First-principles data

r²SCAN run on a-InGaZnO₄ (low density, 5.53 g/cc), Ga atom (bonded to 4 O; 3.42 Å from the defect) (the higher in shift of 2 such) at interstitial H (charge +1; as a hydroxyl; nearest metals Ga at 2.3 Å, Zn at 2.6 Å, Zn at 2.7 Å, Ga at 2.9 Å and In at 3.1 Å) (remark: not checked against measurements; a learned potential made the glass; without the cell's charged background, about 0.2 eV higher per unit of positive charge; with the core hole its sign may differ) finished: initial-state Ga 1s binding-energy shift (relative to its element's mean in the defect-free film) = 0.44 eV, initial-state Ga 1s binding-energy shift (relative to the same atom without the defect) = 0.06 eV